GFN1-xTB (tight binding) predicts that Ga at the Si position (next to 1 Ge and 3 Si) in ordered Si0.5Ge0.5 (space group #11) (-1.2% biaxial strain in the (001) plane (cubic {110}), 6.25% Ga substitution) has a computed E_LUMO − E_HOMO of 0.000 eV.